First-principles data

reduction of [Sn(C6H6O7)(OH)2(H2O)2] to [Sn(C6H4O7)(H2O)]²⁻ in aqueous solution, taking up 2 e⁻ and releasing 3 H2O, ligand, in any protonation state: citrate; ωB97M-V/C-PCM//B3LYP-D4 with no outer waters and a literature proton hydration energy (remark: the same calculation in ωB97M-V/SMD missed its lab check); standard electrode potential vs SHE: 0.16 V
the aqueous half-reaction [GeCl2(OH)2(H2O)] + 2 H⁺ + 2 e⁻ ⇌ [GeCl2(H2O)] + 2 H2O; PBE0-D3(BJ)/SMD//B3LYP-D4 with 12 explicit outer waters (remark: the method's mean absolute error on like measurements is 0.19 V); standard electrode potential vs SHE: -0.01 V